{"formula": "NH3 on clean Ru(10-10)", "case": "coverage 1.09 per nm², intact", "xc": "vdW-DF2", "shortest adsorbate–surface N–Ru distance [Å]": 2.28}